{"formula": "bare Pt(111) surface", "case": "W atom (in C5O5W; bonded to 5 C, and to 2 Pt of the surface) of the adsorbed product of the step W(CO)6 → W(CO)5* + CO*, coverage 0.94 per nm²", "xc": "r²SCAN+rVV10", "remark": "the program warned about the relaxation's electronic state; the product may have lower forms", "length of the shortest tungsten–carbon bond [Å]": 2.04, "maximum bond distance r_max(W–C) [Å]": 2.14, "shortest W(adsorbate)–Pt(surface) bond length [Å]": 2.60, "max. W-Pt bond length (adsorbate-substrate) [Å]": 2.64, "Δz above the uppermost heavy atom of the adsorbate-free surface [Å]": 2.1}